Computed values

* quartz-type germanium dioxide, hydrogen in an interstitial position (Hᵢ), charge 0, spin 1/2, about C1 symmetry, nucleus: Ge with 3 O at 1.78 to 1.82 Å, with the most spin: PBEsol on HSE06 geometries (remark: this charge is never the stable one; the sign means little, as η is near 1) quadrupole coupling eQVzz/h of ⁷³Ge 19.8 MHz